DFT results

According to r2SCAN, Sc$_{4}$Mg$_{3}$In [I4/mmm, No. 139] has a real part ε$_{1}$ of the complex permittivity for 633 nm light of -2.6 and an imaginary part of the dielectric function at 633 nm of 19.
According to r2SCAN, MnRhPdAl [I-4m2, No. 119] has a real part ε$_{1}$ of the complex permittivity for 633 nm light of 0.98 and an imaginary part of the dielectric function at 633 nm of 27.
According to r2SCAN+rVV10, C$_{19}$H$_{14}$FN$_{3}$O$_{3}$ [P-1, No. 2] has an electron density-of-states effective mass of 6.9 m₀, an electron effective density of states (Nc) at 300 K of 4.6e+20 cm⁻³, a gap to the next-higher conduction band of 0.01 eV, a hole mass of 18 m₀, a hole DOS effective mass of 8.6 m₀ and a hole effective density of states (Nv) at 300 K of 6.4e+20 cm⁻³.
According to r2SCAN, V5Fe6Ga [Immm] has a main component V$_{zz}$ of the EFG tensor at Ga of 0.92 ×10²¹ V/m², an asymmetry parameter of the electric field gradient at Ga of 0.95, an abs(C$_{Q}$) for Ga of 3.79 MHz and a highest-frequency Ga NQR line of 2.16 MHz.
According to r2SCAN+rVV10, CaPb2O2Cl2 [C2/m] has a hole effective mass at 13° from the normal to the ab plane of 1.7 m₀, a hole effective mass along the b axis of 7.9 m₀ and a m* of holes at 13° from the a-axis of 13 m₀.
At the r2SCAN level, CrFeCo$_{6}$ [P-6m2, No. 187] shows a net magnetization of 1.19 T and a spin polarization at E$_{F}$ of -60 %.
According to r2SCAN, YCuAgSi2 [I-4m2] has an interband ε$_{2}$ at 0.5 eV of 15, an interband ε$_{2}$ at 0.75 eV of 37, an interband ε$_{2}$ at 1 eV of 27, an interband ε$_{2}$ at 1.25 eV of 19, an interband ε$_{2}$ at 1.5 eV of 19 and an interband ε$_{2}$ at 2 eV of 16.
According to r2SCAN, Pt$_{6}$In$_{5}$B$_{2}$ [P-62m, No. 189] has a Pt 5d contribution to N(E$_{F}$) in states per eV per Pt atom of 0.15, an In 5s contribution to N(E$_{F}$) in states per eV per In atom of 0.061, an In 5p contribution to N(E$_{F}$) in states per eV per In atom of 0.21 and a B 2p contribution to N(E$_{F}$) in states per eV per B atom of 0.11.
At the r2SCAN level, BaMg$_{2}$N$_{2}$ [P-3m1, No. 164] shows a ⟨q$_{Bader}$⟩(Ba) of 1.28 e, a ⟨q$_{Bader}$⟩(Mg) of 1.64 e and a ⟨q$_{Bader}$⟩(N) of -2.28 e.
According to r2SCAN, Zr$_{5}$Co$_{2}$In$_{4}$ [Pbam, No. 55] has a Zr 4d contribution to N(E$_{F}$) in states per eV per Zr atom of 0.44, a Co 3d contribution to N(E$_{F}$) in states per eV per Co atom of 0.25, an In 5s contribution to N(E$_{F}$) in states per eV per In atom of 0.012 and an In 5p contribution to N(E$_{F}$) in states per eV per In atom of 0.11.
According to r2SCAN+rVV10, GeSF$_{2}$ [Pnna, No. 52] has an energy separation between the two highest valence bands of 0.00 eV.
At the r2SCAN shifted to the HSE06 gap level, BaSrGa4O8 [Imm2] shows a static index of refraction (electronic only) of 1.76, a high-frequency dielectric constant of 3.10, an index of refraction n for 589 nm light of 1.79, a long-wavelength birefringence of 0.029, a 589 nm birefringence of 0.031 and an Abbe value of 43.
According to r2SCAN+rVV10, KTlCdBr$_{6}$ [P312, No. 149] has a hole eff. mass (ab plane) of 3.0 m₀ and a m$_{h}$* (∥ c) of 18 m₀.
At the r2SCAN level, AgCu2TiS4 [I-42m] shows an Ag 4d contribution to N(E$_{F}$) in states per eV per Ag atom of 0.41, a Cu 3d contribution to N(E$_{F}$) in states per eV per Cu atom of 0.97, a Ti 3d contribution to N(E$_{F}$) in states per eV per Ti atom of 0.43 and a S 3p contribution to N(E$_{F}$) in states per eV per S atom of 0.73.
According to r2SCAN+U, Na$_{2}$TiO$_{2}$F [C2/m, No. 12] has a m$_{e}$* along a of 1.7 m₀ and a m$_{e}$* along b of 3.8 m₀.
According to r2SCAN, Sc$_{8}$As$_{3}$SeS$_{4}$ [R-3m, No. 166] has a DOS at E$_{F}$ of 0.44 per eV per atom.
According to r2SCAN, EuGaSn [P63/mmc] has a DOS at E$_{F}$ of 0.22 per eV per atom.
According to r2SCAN, Sc$_{2}$ZrRh [P4/mmm, No. 123] has an interband ε$_{2}$ at 0.5 eV of 113, an interband ε$_{2}$ at 0.75 eV of 42, an interband ε$_{2}$ at 1 eV of 30, an interband ε$_{2}$ at 1.25 eV of 26, an interband ε$_{2}$ at 1.5 eV of 20 and an interband ε$_{2}$ at 2 eV of 19.
According to r2SCAN, ZrBeCd [Cmcm, No. 63] has a L* (CIELAB colour) of 84, an a* coordinate in CIELAB color space of -3, a b* (CIELAB color) of -1 and a chroma in the CIE L*a*b* colour space of 3.
At the r2SCAN+U+rVV10 level, NaTiSnCl6 [C2/c] shows a net spin moment of 0.0 μ_B/atom.
According to r2SCAN, Na$_{3}$U$_{2}$TiN$_{6}$ [C2/m, No. 12] has a volume of 14 Å3/atom.
At the r2SCAN+rVV10 level, C$_{12}$H$_{14}$Cl$_{2}$I$_{4}$N$_{2}$Pb [P2$_{1}$/c, No. 14] shows a volume of 16 Å3/atom.
According to r2SCAN, NiPd$_{5}$As [P4/mmm, No. 123] has a 3d-projected electron count per Ni site in the occupied bands of 8.5, an occupied Ni 3d band center relative to the Fermi level of -2.71 eV, a 4d-projected electron count per Pd site in the occupied bands of 9.3, an occupied Pd 4d band center relative to the Fermi level of -2.86 eV, a 4s-projected electron count per As site in the occupied bands of 1.6 and an occupied As 4s band center relative to the Fermi level of -12.22 eV.
At the r2SCAN level, Sr2PtSn3 [Fmmm] shows a Fermi-level density of states g(E$_{F}$) in the presence of SOC of 0.40 per eV per atom.
According to r2SCAN, YTi2Ir3 [P4/mmm] has a volume of 16 Å3/atom.
At the r2SCAN level, Cu$_{7}$PSe$_{6}$ [P2$_{1}$3, No. 198] shows a ΔH$_{f}$ of -0.1 eV per atom.
At the r2SCAN level, BaSr$_{2}$OsO$_{6}$(O$_{2}$) [P2/m, No. 10] shows an energy above the convex hull of 9 meV per atom, a cohesive energy of the solid of 5.14 eV per atom, a ρ of 6.32 g/cc and a formation energy per atom including spin-orbit coupling of -2.098 eV per atom.
At the r2SCAN level, RbK3Mo2O8 [P-3m1] shows a main component V$_{zz}$ of the EFG tensor at Rb of -10.5 ×10²¹ V/m², an asymmetry parameter of the electric field gradient at Rb of 0.00, an abs(C$_{Q}$) for Rb of 33.8 MHz, a highest-frequency Rb NQR line of 16.9 MHz, a main component V$_{zz}$ of the EFG tensor at Mo of -3.22 ×10²¹ V/m² and an asymmetry parameter of the electric field gradient at Mo of 0.00.
At the r2SCAN level, SrHo$_{2}$S$_{4}$ [Pnma, No. 62] shows a compression modulus of 66 GPa.
At the r2SCAN+U level, MgNiP$_{2}$O$_{7}$ [P-1, No. 2] shows an abs(C$_{Q}$) for Ni of 34.9 MHz and a highest-frequency Ni NQR line of 18.4 MHz.
At the r2SCAN+rVV10 level, Pb$_{4}$CdTe$_{5}$ [I4/mmm, No. 139] shows an effective mass of electrons of 0.18 m₀.
At the r2SCAN level, BaCu2GaAl2 [Cmcm] shows an interband ε$_{2}$ at 3 eV of 17 and an interband ε$_{2}$ at 5 eV of 6.0.